[LDA] Bi4Se5Te in C2/m (remark: doubtful: it includes the strain energy of another functional's geometry): heat of formation = -0.32 eV atom⁻¹